Calculated properties

HfTe4 (C2/c, monoclinic), Br_Te, sublattice concentration 1/24 by r2SCAN meta-GGA → electronic density of states near the Fermi level (within about 0.4 eV) 0.223 states/eV per atom
BiCuPd5 (P4/mmm, tetragonal) by DFT (PBEsol) → average volume per atom 16 A^3/atom
Bi3Na4Rb8As (Imm2, orthorhombic) by r2SCAN meta-GGA → enthalpy of formation -0.5 eV atom⁻¹
LaIrSiP (P4/nmm), Cu substituting for Ir, 1 in 8 by optB88-vdW → electronic density of states near the Fermi level (within about 0.4 eV) 0.403 states/eV per atom
Zn6SeTe5 (Pm, monoclinic), Va_Te⁰ (site 1 of 5), 24-atom supercell by r2SCAN meta-GGA → mean outward relaxation of the nearest neighbours around the defect -0.269 Å, max. displacement of host atoms 1.026 Å
GaAgSr2 (1 1 0) (P4/mmm, tetragonal), 10.8 Å thick film by AM05 (remark: doubtful) → electronic density of states near the Fermi level (within about 0.2 eV) 0.644 states/eV per atom
FeTaB4 (11-20) (P6/mmm, hexagonal), 6.2 Å thick film by PET-OMat-S (machine-learned potential) → surface energy σ 2.3 J m⁻²
ReLaK2N4 (I-4, tetragonal) by r2SCAN meta-GGA → hole effective mass (harmonic mean over directions) 2.535 mₑ